## clean Si(001)-(2×1) surface, band of the antisymmetric stretch of H bonded to two Si (one mode per cell) at the reacting site after the step Si2H6(g) → Si2H5* + H* (at the two atoms of one dimer (bare Si and bare Ge)), 2.4 nm² per periodic cell
PBEsol results
remark: not checked against measurements; the product may have lower forms
surface-normal component of the infrared intensity per cell: 66 km/mol